Compound; Symmetry; System; Functional; Remark; Result
the gas-phase dissociative ionization e⁻ + ReO2H → Re(O)H + O⁺ + 2 e⁻; -; -; ωB97M-V//ωB97X-D3(BJ); "not checked against measurements; a ground state's spin is unsure"; thermochemical onset at 0 K 20.40 eV
F substituting for one Si atom at a depth of 4.4 Å in Si-terminated tetragonal MoSi2(112); -; -; RPBE on rescaled rev-vdW-DF2 geometries; the same calculation in rev-vdW-DF2 missed its lab check on pure metals; substitution energy of F for Si (F referenced to gas-phase HF minus ½ H2, Si to solid Si) 3.76 eV
NiCl2(TMEDA)/SiH2I2 thermal ALD process for NiSi on NiSi(111) with mixed Ni/Si termination; -; doses: 10 Pa for 2 s then 100 Pa for 10 s, with 5 s purges, tmeda: tetramethylethylenediamine; a mean-field microkinetic model on RPBE//rev-vdW-DF2 (worse than guessing on published processes); "this model missed its lab check; growth from the precursor alone may be false; the model has no sink for the precursor's carbon, so any that stays limits growth; some by-products' volatility is assumed; the precursor may be bound too weakly, as this method favours another spin; self-limited growth, off the film's composition"; "net Ni deposition per ALD cycle at 300 °C 0.28 atoms/nm²; net Si deposition per ALD cycle at 300 °C 0.14 atoms/nm²; net Ni deposition per ALD cycle at 400 °C 2.0 atoms/nm²; net Si deposition per ALD cycle at 400 °C 1.0 atoms/nm²"
amorphous Ni50Zr50 with one Zr atom replaced by Ir; -; site-averaged; RPBE on r²SCAN geometries; "not checked against measurements; a learned potential made the glass; only 1 site gave a value; sites were chosen for an easy hop of the host's atom"; jump barrier into an adjacent zirconium vacancy 0.82 eV
polar Pca2₁ phase of HfO2 with 6.25 cat.% Al and 6.25 cat.% Nb; -; σ = 0, one Hf28Al2Nb2O64 SQS supercell, coherent polarization reversal with polar/spacer layer exchange; r²SCAN+rVV10; -; "transition-state cell volume normalised by the number of cation sites 34.43 Å³; theoretical band gap (at the transition state) 3.85 eV"
alpha-quartz SiO2; -; pair made of a substitutional S impurity at the O site and a substitutional P impurity at the Si site, charge +1, atom: P with 3 O at 1.53 to 1.55 Å and 1 S at 2.00 Å, part of the defect; r2SCAN; -; P Bader charge q (ground state) 3.30 e
gas-phase reaction MoCl4(OiPr) → MoCl3(OiPr) + Cl; -; -; PBE0-D3(BJ); -; "bond-breaking enthalpy at 298 K 237.3 kJ/mol; reaction entropy at a temperature of 298 K and a pressure of 1 bar 142 J/(mol K)"
a free-standing (100) film of 8 cation layers cut from tetragonal (P42/nmc) HfO2; -; indexed on a 3.6 × 3.6 × 5.2 Å cell, with 1 H2O taken up on each face per 37 Å² cell; r²SCAN+rVV10; "not checked against measurements; it may have no barrier to the lower form; sensitive to the arrangement of H; only metastable"; "layer-averaged cation Bader charge (cation layer 1, numbered from the side with the higher vacuum level) 2.62 e; layer-averaged cation Bader charge (cation layer 2, numbered from the side with the higher vacuum level) 2.65 e; layer-averaged cation Bader charge (cation layer 3, numbered from the side with the higher vacuum level) 2.68 e; layer-averaged cation Bader charge (cation layer 4, numbered from the side with the higher vacuum level) 2.67 e; layer-averaged cation Bader charge (cation layer 5, numbered from the side with the higher vacuum level) 2.68 e; layer-averaged cation Bader charge (cation layer 6, numbered from the side with the higher vacuum level) 2.67 e"
Pb-substituted anatase TiO2 with 1 Pb on the Ti sublattice and 1 vacancy on the O sublattice per 8 f.u.; -; lowest-energy arrangement identified, unstressed, Cm, a ≤ b in the ideal anatase setting; LDA; "not checked against measurements; the anatase cell is partly reconstructed; an anion lies between two sites, so this means little; includes local shifts around the defects"; "polar displacement parallel to a averaged over titanium sites 0.000 Å; average polar shift of Ti in the b direction 0.139 Å; site-averaged Ti polar displacement δc 0.145 Å; ionic polarization P_ion (nominal charges) 38.7 μC/cm²"
molybdenite (MoS2); P63/mmc; pair made of a H interstitial and a substitutional O impurity at the S site, 2H polytype, at the measured lattice, charge +1, atom: S with 3 Mo at 2.39 to 2.41 Å, 4.2 Å from the defect; r2SCAN; -; "S Bader charge q (ground state) -0.61 e; defect-induced change in the Bader charge on sulfur 0.02 e"
dissociation of Al(CH3CH(CH2)CH3)3F* into Al(CH3CH(CH2)CH3)3* and F* on Al-terminated γ-TiAl(110); -; -; r²SCAN+rVV10//rev-vdW-DF2; "this method puts whole depositions too far uphill; the slab's lower magnetic state isn't used"; reaction energy relative to isolated adsorbed species, without coadsorbate interactions 0.57 eV
gas-phase reaction WF6 + Si(OSiH3)3 → WF5 + SiF(OSiH3)3; -; "second reactant: a molecular model of an E′ centre, which is a threefold Si with an unpaired electron; surface modeled: silica"; PBE0-D3(BJ)//ωB97X-D3(BJ); "not checked against measurements; strong spin-orbit coupling is left out"; doublet TS enthalpy relative to isolated reactants (T = 298 K) -15.3 kJ/mol
corundum (Al2O3); -; substitutional In impurity at the Al site; DD-RSH-CAM; this charge state isn't settled; "d_min(In–O), q = -2 2.17 Å; In dopant offset from the lattice site at q = -2 0.54 Å"
gaseous MoSCl3⁻; -; anion of: trichlorosulfidomolybdenum; ωB97M-V//ωB97X-D3(BJ); -; 2S+1 (ground state) 3
interstitial H in amorphous Ga-Zn oxide (Ga:Zn = 1:5); -; 150-atom sample no. 1; HSE06 (relaxed in HSE06); "a learned potential made the glass; not checked against measurements; the RPA puts such levels lower in energy"; "conduction band minimum minus the (+1/-1) transition level from the lowest formation energy over sites in each charge state (only the hydride included for -1) -0.45 eV; energy separation EC − ET for the +1/-1 transition between the lowest-energy sites of the two charge states -0.36 eV"
H-covered silicon (001) surface with 2×1 periodicity, apart from the reaction site, containing one As atom in the nearest like top-layer site not bonded to the reaction site; -; reaction Cl* + H* → HCl(g) (recombinative desorption) at the two atoms of one dimer (Si-Cl and Si-H), bare As (no H), cell area 2.36 nm²; rev-vdW-DF2//r²SCAN+rVV10; not checked against measurements; "net reaction energy to the desorbed, separated products 2.80 eV; energy of reaction to the adsorbed products (desorption not included) 2.49 eV; ΔE_des of the gaseous product 0.31 eV"
amorphous TiO2 with 4.1 OH per nm²; -; "reaction O-H* + MoCl5 → O-MoCl4* + HCl at a full inhibitor layer of trimethoxy(propyl)silane (bound by Si(nPr)(OMe)3 + H* → SiC5H13O2* + CH4O; 2.0 per nm²), 1.46 nm² cell"; r²SCAN+rVV10; "not checked against measurements; one patch of a glass that a learned potential made; the separated products may be too high"; reaction energy from the separated reactants to the separated products 0.17 eV
N_O defect in a-In-Ga-Zn-O with a cation ratio of In:Ga:Zn = 1:3:2; -; O site originally coordinated by two Ga at 1.84 and 1.85 Å and one Zn at 1.99 Å; HSE06; "a learned potential made the glass; not checked against measurements, and a related check on crystals missed; one site in one model"; "reaction energy Er for occupying the vacant O site from ½N2 (charge state going from 0 to -1, electron chemical potential at the CBM, negative if downhill) -0.11 eV; reaction energy Er for occupying the vacant O site from ½N2 (charge state going from +2 to -1, electron chemical potential at the CBM, negative if downhill) -1.08 eV"
surface reaction BO(ads) → B(ads) + O(ads) on W(110); -; -; optB88-vdW//rev-vdW-DF2; the same calculation in rev-vdW-DF2 missed its lab check; forward activation barrier from the adsorbed reactant 1.07 eV
Cu; Fm-3m; free-standing 1.39 nm thick (110) film, 11 atomic layers; r2SCAN; this method missed its lab check on elements' work functions; workfunction ϕ 4.30 eV
Pr-doped monoclinic HfO2 (P21/c) with Pr on 6.25% of cation sites and charge-compensating vacancies on 1.56% of O sites; -; 0 GPa, Hf30Pr2O63 quasirandom supercell, single configuration; LDA; -; "mean static relative permittivity at constant strain 17.9; lowest eigenvalue of the clamped static dielectric tensor 14.8; intermediate principal value of the clamped static dielectric tensor 18.6; maximum principal value of the clamped static dielectric tensor (constant strain) 20.2"
Rh(acac)(CO) + SiH2Cl2 → RhH(SiHCl2)(acac)(CO) (oxidative addition, gas phase); -; acac: acetylacetonate; ωB97X-D3(BJ); -; q_Hirshfeld(Rh) in the product 0.28 e
Ru(0001) slab with H adatoms in threefold fcc sites at full monolayer coverage; -; intact adsorbed AlCl3, 0.99 nm⁻² coverage; r²SCAN on r²SCAN+rVV10 geometries; -; work function of the adsorbate-covered surface 6.26 eV
gaseous LiEt; -; -; PBE0-D3(BJ); -; "d_Li-C (central atom-ligand bond) 1.981 Å; intrinsic atomic orbital charge on the central Li 0.75 e; Bader charge of the central Li atom 0.89 e"